crystal  case  functional  remark  result
β-Si3N4(0001) with 6.0 OH and 6.0 NH per nm²  etch step (*N)2(*NH)Si(OH) + HF(g) → (*N)2(*NH)SiF + H2O(g) (HF replacing OH, with a neighbouring group of the surface as the proton's relay), 1.50 nm² cell  RPBE//r²SCAN+rVV10  r2SCAN+rVV10 missed its lab check on barriers; a higher saddle may lie on the way; the saddle covers only a later part of the step; the saddle covers only part of the step; the surface is metastable, as it has a lower form  reverse barrier from the adsorbed products 2.18 eV
gas-phase ligand-exchange intermediate (reactants HfCl4 + AlI3, products HfCl3I + AlClI2)  spin multiplicity 1, containing both the breaking and the forming bonds  r²SCAN-D4//ωB97X-D3(BJ)  not checked against measurements  298 K enthalpy referenced to the isolated reactants -61.7 kJ mol⁻¹
amorphous Ga-Zn mixed oxide with a molar Ga-to-Zn ratio of 5:1  Ga atom (bonded to 4 O; 3.74 Å from the defect) at interstitial H (charge -1; as H on metal; nearest metals Ga at 1.6 Å, Ga at 2.5 Å, Ga at 2.8 Å, Ga at 3.0 Å and Ga at 3.3 Å)  r2SCAN  such values missed their lab check; a learned potential made the glass; usually not the lowest form at this charge  ⁷¹Ga QCC (C_Q) -17.9 MHz; EFG tensor asymmetry 0.38
Si36N22C28H54 model of a-SiCN:H at 39 at% H  reaction Si-CH3 + CH3OH → Si-OCH3 + CH4 of one molecule with one Si-CH3 bond, single typical site: bond length 1.87 Å, Si under attack with 1 H and 3 C neighbors, departing C with 3 H and 1 Si neighbors at 105°, 113° and 114° to the bond  r²SCAN on r²SCAN+rVV10 geometries  not checked against measurements; the glass is a bond-switching model  initial-state energy (molecule next to the bond) referenced to the free gas and the bare glass -0.33 eV
extra La atom in OSG (SiCOH) with a CH3:Si ratio of 1:3  Fermi level at the middle of the band gap  DD-PBE0 on r²SCAN geometries  not checked against measurements; the glass is a bond-switching model; a higher charge may be more stable  lowest-energy charge state 1 e
one H2O molecule on free-standing graphene with a divacancy whose 4 rim atoms are replaced by O  -  transition-state theory on r²SCAN+rVV10  not checked against measurements; rough, by a factor of ten or more; no tunnelling  log10 of the permeation rate per pore in s⁻¹ from the gas at 1 bar and 25 °C -65.9; log₁₀ of the preexponential factor A in s⁻¹ for crossing the membrane, per opening, from gas at 25 °C and 1 bar 2.9; log10 of the permeation rate per pore in s⁻¹ from the gas at 1 bar and 400 °C -26.4; log₁₀ of the preexponential factor A in s⁻¹ for crossing the membrane, per opening, from gas at 400 °C and 1 bar 4.1
gaseous Al(dmae)  name: (2-dimethylaminoethoxo)aluminium  ωB97M-V without VV10//ωB97X-D3(BJ)  not checked against measurements  static isotropic electronic polarizability α_iso 15.6 Å³
adsorbate-free Ir(111)  C atom (bonded to 3 H and Ga; C-Ga 2.00 Å) of intact adsorbed GaMe3, surface concentration Γ = 0.98 nm⁻²  PBEsol ΔSCF on r²SCAN+rVV10 geometries  not checked against measurements; at best metastable, as a reacted form is lower  E_B(C 1s) + Φ(adsorbate-free surface) − E_B(C 1s, C bonded to 3 H and Ga in gas-phase GaMe3) -0.82 eV
dissociation of adsorbed SiClCH3 into adsorbed SiCH3 and Cl on the Ni/Si-terminated NiSi(111) surface  -  harmonic transition-state theory on rev-vdW-DF2  this method missed its lab check on barriers  base-10 logarithm of the forward reaction rate constant in s⁻¹ at 200 °C 9.6; base-10 logarithm of the forward reaction rate constant in s⁻¹ at 300 °C 10.1; base-10 logarithm of the forward reaction rate constant in s⁻¹ at 400 °C 10.5; log10 of the site-normalized backward rate constant in s⁻¹ at unit coverages, 300 °C 2.5
bare (111) facet of bixbyite-structured Sc2O3  reaction Sc(HCOO)3* + 3 H* (on O) → Sc vacancy holding 3 H + Sc(HCOO)3(g) at a top Sc atom (originally bonded to 5 O), cell area 1.67 nm²  ωB97M-V//r²SCAN+rVV10  not checked against measurements; a state may be metastable; the last uptake includes an O atom's return to its site  E_des of the etch product 5.16 eV
gaseous RhCl  name: rhodium monochloride  ωB97X-D3(BJ)  -  zero point energy (ZPE) 0.022 eV; harmonic wavenumber (ω_e) 355 1/cm
initial complex formed between ZnCl2 and H2O2 in the gas phase before protolytic cleavage to Zn(OOH)Cl and HCl  S = 0  r²SCAN-D4//ωB97X-D3(BJ)  not checked against measurements  298 K enthalpy referenced to the isolated reactants -62.6 kJ mol⁻¹
S-doped (11-24)[1-100] symmetric tilt GB in hcp Ru  solute coverage of one atom per 0.65 nm²  RPBE  the same calculation in r2SCAN missed its lab check  minimum segregation energy over all sites, relative to a substitutional site in bulk Ru (negative if bound) -2.22 eV
one added water molecule (whole or as two hydroxyls) in amorphous In-Ga oxide (In:Ga = 3:1)  at a site beside a void where it rests at charge 0 as two hydroxyls, with O bonded to Ga at 1.97 Å, In at 2.23 Å, In at 2.63 Å, and O bonded to Ga at 1.91 Å, In at 2.28 Å, Fermi level at the conduction band minimum, against water vapour  r2SCAN  a learned potential made the glass; not checked against measurements, and a related check on crystals missed; without dispersion; one site in one model  formation energy at charge 0 -1.15 eV
reaction CNH* → NH* + C* on Al3Sc(111)  -  non-spin-polarized r²SCAN+rVV10//rev-vdW-DF2 in VASP  the same calculation in rev-vdW-DF2 missed its lab check; these minima needn't be the lowest  E_a,fwd (from the adjacent pre-TS minimum) 0.283 eV; intrinsic reverse barrier from the local minimum adjoining the transition state on the product side 1.124 eV
monoclinic hafnium oxide  point defect Ag_Hf, charge -1, atom: O with 1 Ag at 1.96 Å and 2 Hf at 2.03 to 2.16 Å, 2.0 Å from the defect  HSE06 ΔSCF on r²SCAN geometries  such values missed their lab check  O 1s core-level shift relative to the same site in the perfect crystal -0.21 eV; O 1s binding energy minus its site-averaged value in the defect-free lattice -0.47 eV